| Compound | Space group | Functional | Magnetic moment [μB per atom] |
|---|---|---|---|
| tetragonal MgAl₂GeN₄ | No. 121 | r2SCAN+rVV10 | 0.00 |
| Sr3Ga2O6 | I4/mmm | HSE06 | 0.00 |
| orthorhombic Cu₄TeS₃ | No. 31 | r2SCAN+rVV10 | 0.00 |
| tetragonal TaW₂ | No. 139 | r2SCAN | 0.00 |
| orthorhombic Cs₂PtS₂ | No. 71 | r2SCAN+rVV10 | 0.00 |
| AgTe5 | Cmcm | r2SCAN+rVV10 | 0.00 |
| cubic Rb₃YF₆ | No. 225 | r2SCAN+rVV10 | 0.00 |
| monoclinic In₂Sb₂C₄N₂H₁₆S₇ | No. 15 | r2SCAN+rVV10 | 0.00 |